Computed values

Q: What does r2SCAN give for Ag<sub>3</sub>Cu<sub>5</sub> [P2/m, monoclinic] (+1.5% (001) biaxial strain)?
A: The E<sub>strained</sub> − E<sub>unstrained</sub> is 1.768 meV per atom and the half-trace of the in-plane stress tensor (compression negative) is 1.534 GPa.

Q: What does rev-vdW-DF2 give for RbMnSb [P4/nmm] (on the lattice of RbMnBi)?
A: The magnetization M is 0.00 μ_B/atom.

Q: What does r2SCAN give for manganese molybdate (MnMoO<sub>4</sub>) [P4/nbm, tetragonal] (using the CaMoO<sub>4</sub> cell parameters)?
A: The largest single-site spin moment (m<sub>max</sub>) is 4.613 Bohr magnetons and the median ħω of optical transitions is 6.501 eV.

Task: estimate the PBEsol result for LaInTeSe [R3m].
Answer: electron effective mass m* 0.69 m0

Task: estimate the PET-MAD-S 1.6 (machine-learned potential) result for RaAs<sub>2</sub>O<sub>6</sub> [P-31m, trigonal].
Answer: isotropic shear modulus μ (Hill approximation) 54.90 GPa, modulus of elasticity (Hill average) 140.6 GPa, elastic constant C<sub>11</sub> 225.8 GPa, elastic constant C<sub>12</sub> 80.49 GPa, elastic constant C<sub>13</sub> 60.98 GPa and elastic constant C<sub>33</sub> 137.3 GPa

Q: What does SCAN give for HfTaSnS<sub>6</sub> [P3m1, trigonal] (using the HfTaSnSe<sub>6</sub> cell parameters)?
A: The density of states N(E) averaged over approximately E<sub>F</sub> ± 0.2 eV is 0.289 states/eV per atom.

Task: estimate the MACE-MPA-0+D3(BJ) (machine-learned potential) result for Ba<sub>2</sub>Ca<sub>2</sub>SbBiS [I4mm, tetragonal].
Answer: E<sub>form</sub> -1.40 eV/atom

Task: estimate the MACE-MPA-0+D3(BJ) (machine-learned potential) result for Cu<sub>4</sub>Sb<sub>4</sub>Se<sub>3</sub>STe<sub>4</sub> [Pm, monoclinic] (-2% (001) biaxial strain).
Answer: E<sub>strained</sub> − E<sub>unstrained</sub> 4.247 meV per atom and half-trace of the in-plane stress tensor (compression negative) -1.370 GPa

Q: What does PET-MAD-S 1.6 (machine-learned potential) give for Y2ScGaN4 [I-4m2] (remark: without LO-TO splitting)?
A: The highest optical phonon frequency at Γ is 555 1/cm.

Q: What does PBEsol give for CoAg<sub>2</sub>Cu<sub>2</sub> [I4/mmm, tetragonal] (-1% (001) biaxial strain)?
A: The magnetization M is 0.30 μ_B/atom.

Task: estimate the DSH result for LaLiCdAs<sub>2</sub> [P3m1, trigonal] (-1.5% (0001) biaxial strain).
Answer: theoretical lowest direct band-gap energy E<sub>dir</sub> 1.607 eV

Task: estimate the HSE06 result for C<sub>14</sub>H<sub>18</sub>Br<sub>2</sub>I<sub>2</sub>N<sub>2</sub> [P-1, triclinic] (remark: doubtful: it includes the strain energy of another functional's geometry).
Answer: E<sub>form</sub> -0.15 eV/atom

Q: What does PBEsol+DMFT give for TiPt<sub>2</sub>Al<sub>5</sub> [I4/mmm, tetragonal] (-2.4% uniaxial deformation along [100])?
A: The highest long-lived on-site d-electron moment in the paramagnetic (PM) phase is 0.066 Bohr magnetons, the largest instantaneous d-electron local moment is 1.635 Bohr magnetons and the quasiparticle mass renormalization is 1.071.

Task: estimate the PBEsol result for Hg<sub>2</sub>Tl<sub>4</sub>SeS [P2/m, monoclinic].
Answer: isotropic shear modulus μ (Hill approximation) 9.56 GPa, modulus of elasticity (Hill average) 24.86 GPa, ν<sub>H</sub> 0.300, longitudinal wave speed c<sub>L</sub> in a polycrystal 1.860 km/s, transverse acoustic velocity v<sub>T</sub> in polycrystalline form 0.994 km/s and Θ<sub>D</sub> (elastic) 108.2 K

Task: estimate the rev-vdW-DF2 result for Hf<sub>2</sub>SnS<sub>6</sub> [P-3m1, trigonal].
Answer: electron effective mass m* 0.50 m0

Q: What does BEEF-vdW give for NiAs-type TiSe [P63/mmc]?
A: The density of states N(E) averaged over approximately E<sub>F</sub> ± 0.2 eV is 0.653 states/eV per atom and the mean magnitude of the group velocity on the Fermi surface is 2.313 10⁵ m/s.